{"compound": "wurtzite GaN with La on 16.7% of the cation sites", "system": "(0001) film at -3% biaxial strain, one quasi-random Ga40La8N48 cell", "method": "r²SCAN+rVV10", "remark": "this method missed its lab check", "in-plane optical dielectric constant (perpendicular to c)": 6.07, "electronic dielectric constant along [0001]": 6.41}
{"compound": "wurtzite ZnO doped with Mg (50% of all cation sites), with the dopants filling adjacent c-planes in sequence", "system": "fully relaxed Zn24Mg24O48 supercell", "method": "LDA", "remark": "the same calculation in r2SCAN+rVV10 missed its lab check", "in-plane optical dielectric constant (perpendicular to c)": 3.80, "electronic dielectric constant along [0001]": 3.70}